Calculated properties

monoclinic TiP2O7 in P21, monoclinic was studied in HSE06, where its theoretical minimum direct energy gap equals 4.73 eV and its theoretical E_g^SOC equals 4.63 eV.
monoclinic CuH2S2O8 in P21/c, monoclinic was studied in HSE06, where its theoretical minimum direct energy gap equals 4.23 eV.